First-principles data

compound, space group, case, functional, remark, result
Nb3Pt2B7, P-3m1, -, r²SCAN, -, net magnetization 0.00 Bohr magnetons per atom
TiSi2O6, Pbcn, -, HSE06, -, calculated E_g (direct) 5.18 eV
CsTaO3, Fd-3m, -, r2SCAN+rVV10, -, B_0 153 GPa
BaPr2Lu2O7, Cmc21, -, HSE06, 4f levels left out, calculated band gap E_g 5.54 eV
TiGe2O6, P321, -, HSE06, -, calculated band gap with SOC 4.22 eV; formation energy ΔE_cp relative to the most competing phases 48 meV/atom
Ga3Si4S3, P-3m1, hydrogen at an interstitial site (H_i), "r2SCAN+rVV10, against HSE06's band edges", -, E_C − E_D 0.78 eV; acceptor CTL w.r.t. VBM 0.45 eV; ionisation energy of the defect's deepest level with respect to the closer band edge 0.45 eV; formation energy of interstitial H⁺ with the Fermi level at the valence band maximum 1.36 eV
beta-SnB4O7, -, -, r²SCAN, -, flatness of the crystal's equilibrium form 1.12; percentage of total facet area from the dominant form in the equilibrium morphology 36 %; area-averaged γ of the equilibrium crystal shape (ECS) 0.66 J/m^2; formation energy of a 5-nanometer particle -2.319 eV atom⁻¹
Mg3Cd4Zn8SnSe16, P-4m2, -, HSEsol, -, volume per atom 25.1 Å3/atom
BaLa2ZnO5, I4/mcm, -, r²SCAN, -, ρ 6.74 g/cm^3; formation energy ΔE_cp relative to the most competing phases -18 meV/atom; cohesive energy of the solid 5.91 eV atom⁻¹
NiPdAs4, P21/c, -, r2SCAN+rVV10, -, E_f -0.31 eV atom⁻¹
Mg2AsN3, Cc, -, HSE06, -, E_f -0.48 eV atom⁻¹
Pt2Ge, P-3, (2-1-11) surface, r²SCAN, -, work function 5.16 eV